Computed values

With DFT-HSE06, we obtain for Cu2CdGeSTe3 (space group Cm) a volume of 26.5 Å³/atom.